[DFT (r2SCAN)] Sr2Zn4AlSi3 (P-4m2): L* value = 76, CIE a* = 0.00, colour coordinate b* = -5, metric chroma C*_ab = 5
[r2SCAN+rVV10] C11H9N5OS (P-1): abs(C_Q) for S = 35.0 MHz, highest ν_NQR(S) = 19.0 MHz
[DFT (r2SCAN)] Ba2ZnAl5 (Cmcm): plasma energy = 2.65 eV, square root of the mean-square Fermi velocity = 3.89 ×10⁵ m/s, product of resistivity and mean free path = 29.4 ×10⁻¹⁶ Ω m², minimum unscreened plasma frequency = 2.21 eV, Drude plasma energy (maximum over directions) = 2.95 eV, product of bulk resistivity and mean free path (ρ_0λ) along the optimal axis = 24.2 ×10⁻¹⁶ Ω m²
[r2SCAN+U] VP3O9 (Cc): elastic tensor component C11 = 125 GPa, elastic tensor component C12 = 41.7 GPa, elastic tensor component C13 = 21.0 GPa, elastic tensor component C22 = 133 GPa, elastic tensor component C23 = 34.9 GPa, elastic tensor component C33 = 91.8 GPa